- amorphous In-Ga-O with In:Ga = 1:2, O atom (neighbours Ga at 1.80 Å (which has 4 O), Ga at 1.86 Å (4 O), In at 2.22 Å (5 O)), defect-free, melt-quenched sample 8, broadened by 1 eV, energy scale aligned to the experimental peak of ZnO: r²SCAN with half a core hole (remark: such values missed their lab check; a learned potential made the glass) onset of the O K-edge absorption (where the cross-section reaches 0.25 Mb) 532.32 eV, centroid of the O K-edge absorption (over 528 to 548 eV) 539.18 eV, peak energy of the O K-edge absorption (1st of 2 peaks) 534.6 eV, peak energy of the O K-edge absorption (2nd of 2 peaks) 537.7 eV
- a-HfO2 (6.7 OH/nm²), band of the Hf-Cl stretch of Cl bonded to Hf (the lower in wavenumber of 2 such; one mode per cell) at the reacting site after the step O-HfCl3* + H2O → O-HfCl2(OH)* + HCl (earlier: HfCl4 binds at O-H and loses Cl as HCl), computational cell 1.2 nm² in area: r²SCAN+rVV10 (remark: such values missed their lab check in r2SCAN+rVV10; one small patch, and a learned potential made the glass; the product may have lower forms; less sure, as it couples to atoms that were held) harmonic wavenumber 313 cm-1, harmonic wavenumber with D in place of H 312 cm-1
- Ga-site vacancy close to the interface of SiO2 on the polar GaN faces, d = 5.9 Å from interface 1 into GaN, (0001) Ga-face of GaN abutting SiO2, NN: 4 N: HISS (remark: one site in one model; the defect moves or rebonds away from this site; not converged with the cell's size; an unsure charge correction; a broken-symmetry spin state; the same calculation in HSE06 missed its lab check) effective correlation energy U (charge +2) -1.13 eV
- adsorbate-free Si(100) with buckled Si-Si dimers in a p(2×2) arrangement, N atom (in C4H12NSi; bonded to 2 C and Si, and to Si of the surface) of reacted SiH2(NEt2)2 (split into C4H12NSi (on Si) and C4H10N (on Si)), at a coverage of 0.42/nm²: r²SCAN ΔSCF on r²SCAN+rVV10 geometries (remark: its lab check passed, but had no case like this; other products may be lower) core-level N 1s binding energy (from the vacuum level of the adsorbate-free surface, calibrated to one measured line) 405.12 eV